| formula | system | method | remark | result |
|---|---|---|---|---|
| H_i in the interfacial region of Al2O3 on Si(001) | 0.5 Å into the amorphous Al2O3 from interface 1, the upper (001) face of Si against Al2O3, bonded to 1 O at charge +1, bonded to 1 Al at charge -1 | HSE06 | one site in one model; its rebonding leaves an atom further out short of a bond; this method missed its lab check | isotropic Si-29 hyperfine coupling of the atom with the most spin (charge state 0) -199.9 MHz |
| Si-for-C substitution in the near-interface region of the Al2O3/4H-SiC(0001) stack | z = 3.2 Å on the 4H-SiC side of interface 2 (C-face (000-1) 4H-SiC against Al2O3), bonded to 4 Si atoms | HSE06 | one site in one model; this method missed its lab check | isotropic Si-29 hyperfine coupling of the atom with the most spin (charge state +1) -5.3 MHz |
| C vacancy near the SiO2/4H-SiC(11-20) interface | in 4H-SiC, d = 0.7 Å from interface 1, site CN = 4 (Si) | HSE06 | one site in one model; this method missed its lab check | isotropic Si-29 hyperfine coupling of the atom with the most spin (charge state +1) -704.6 MHz |
| O vacancy near the SiO2/strained-Si0.75Ge0.25(110) interface, strain set by Si | distance to interface 2 = 2.6 Å, in a-SiO2, Si coordination number 2 | HSE06 | one site in one model; the carrier is trapped on other atoms nearby; its rebonding leaves an atom further out short of a bond; this method missed its lab check | isotropic Si-29 hyperfine coupling of the atom with the most spin (charge state +1) -279.3 MHz |